Calculated properties

trigonal TaSiGe2 [P3m1] / PBE / theoretical energy gap 0.00 eV
trigonal ordered Hg0.5Mg0.25Zn0.25S [P3m1], ordered, space group P3m1, 20% unlike pairs / PBE0@PBE / theoretical energy gap 2.09 eV
trigonal Cd3S2Se [P3m1] / PBE0@PBE / theoretical energy gap 2.19 eV
WMo2ReS8 [P-6m2] / PBE+D3(BJ) / theoretical energy gap 0.00 eV